Simulation summary

| Crystal | Symmetry | Case | Functional | Result |
|---|---|---|---|---|
| tetragonal ScIrPdB2 | #119 | lattice parameters set to ScIrCoB2 values | DFT-HSE06 | elastic stiffness constant C33 510.4 GPa; elastic stiffness constant C44 162.5 GPa; Voigt-Reuss-Hill Poisson ratio ν_VRH 0.278; longitudinal wave speed c_L in a polycrystal 7.162 km s⁻¹; transverse acoustic velocity v_T in polycrystalline form 3.970 km s⁻¹; elastic Debye temperature θ_D 588.4 K |
| Ti4CoZn3 | P4/mmm | - | DFT-r2SCAN | formation energy per atom -0.23 eV/atom |